Computed values

Q: What does a collision-limit estimate on CCSD(T)//PBE0-D3(BJ) with Lindemann falloff give for the gas-phase reaction EtCpH → cyclo[C(CH2)CH2CHCHCH] + CH3 (EtCpH: 1-ethylcyclopentadiene) (remark: not checked against measurements)?
A: The upper-limit log10 k (k in s⁻¹) at 300 °C with 100 Pa of N2 as bath gas is -7.6.